Computed values

Ba$_{3}$O$_{9}$SnTi$_{2}$ in Cmm2, substitutional nitrogen impurity at the oxygen site (NO) (next to 2 Sn), 5.56% N by DFT (PBE) => total spin moment per cell 1 μB, largest on-site spin moment 0.625 μB
Mg2AlB6 in P6/mmm by DFT (PBEsol) => mean density of states in a window of roughly ±0.4 eV centred on E$_{F}$ 0.158 states/eV per atom
Br$_{2}$Pd in R$\bar{3}$m, 2D sheet, 1 layer by DFT (r2SCAN) (remark: doubtful: it includes the strain energy of another functional's geometry) => formation energy -0.3 eV/atom
W2CrMoO12 in Imm2 by DFT (r2SCAN) => volume 14 Å³/atom
GaP in P3m1, Ru substituting for Ga, 1 in 18 by DFT (LDA) (remark: doubtful) => total spin moment per cell 0.243 μB, largest on-site spin moment 0.090 μB
Hg$_{2}$MgTe$_{4}$Zn in I$\bar{4}$ by DFT (PBEsol) => alloy formation enthalpy from the I$\bar{4}$2m parent compounds MgZn$_{3}$Te$_{4}$ and MgHg$_{3}$Te$_{4}$ 0.606 meV per atom
(010) Si$_{2}$TiZr surface in P2$_{1}$/m, 7.4 Å film by DFT (PBEsol) => surface formation energy 2.1 J m⁻²
AlLuO$_{3}$ in R3c by PBE+D3(BJ) (remark: doubtful: it includes the strain energy of another functional's geometry) => formation energy -3.3 eV/atom